Simulation summary

Within DFT (LDA), trigonal InGa2Al3N6 (space group P3m1) is found to have a calculated band gap of 1.24 eV.